Computed values

wurtzite GaN in P63mc, B on Ga's site next to Fe on Ga's site, charge 0, spin 5/2, about C1 symmetry, nucleus: N with 3 Ga at 1.95 Å and 1 Fe at 1.96 Å, 1.96 Å from the atom with the most spin by r2SCAN on HSE06 geometries -> quadrupole coupling eQVzz/h of ¹⁴N -0.77 MHz, net spin on the atom (in its Voronoi cell) 0.194 electrons
wurtzite aluminum nitride in P6_3mc, Li-vacancy pair (LiAl–VN), charge +2, spin 1/2, about Cs symmetry, nucleus: N with 4 Al at 1.87 to 1.90 Å, 2.91 Å from the atom with the most spin by r2SCAN on HSE06 geometries -> quadrupole coupling eQVzz/h of ¹⁴N 0.22 MHz, net spin on the atom (in its Voronoi cell) 0.045 electrons
h-boron nitride in P6_3/mmc, Al-N pair (AlB–NB), at the measured lattice, charge +1, spin 1/2, about C1 symmetry, nucleus: N with 1 N at 1.34 Å, 1 B at 1.46 Å and 1 Al at 1.80 Å, 1.34 Å from the atom with the most spin by r2SCAN on HSE06 geometries -> quadrupole coupling eQVzz/h of ¹⁴N 5.47 MHz, net spin on the atom (in its Voronoi cell) 0.142 electrons
alpha-germanium, In-N pair (InGe–NGe), at the measured lattice, charge -1, spin 1/2, about C3v symmetry, nucleus: N with 3 Ge at 2.05 to 2.06 Å and 1 In at 2.32 Å, part of the defect, 2.05 Å from the atom with the most spin by r2SCAN on HSE06 geometries (remark: the cell is far too small for this state; sensitive to the k-mesh) -> quadrupole coupling eQVzz/h of ¹⁴N -1.86 MHz, net spin on the atom (in its Voronoi cell) 0.060 electrons